Sn solute atom in the Σ9 (114)/[1-10] symmetric tilt GB of face-centred cubic Rh, substituting for Rh 0.7 Å from the boundary plane, one solute atom per 1.23 nm²; r2SCAN (remark: this method missed its lab check); E<sub>seg</sub> vs. substitutional solute in bulk Rh (E<sub>seg</sub> < 0: segregation favored): -0.12 eV